DFT results

At the r²SCAN level, CoRh2SeS3 in R-3m (remark: doubtful: the cell and its end members may not have kept one structure) shows an energy of mixing from CoRh2S4 and CoRh2Se4 in the Fd-3m structure of 9.727 meV/atom.
According to r²SCAN, CoRh2Se2S2 in Imma, No. 74 (remark: doubtful: the cell and its end members may not have kept one structure) has an energy of mixing from CoRh2S4 and CoRh2Se4 in the Fd-3m structure of 12.70 meV/atom.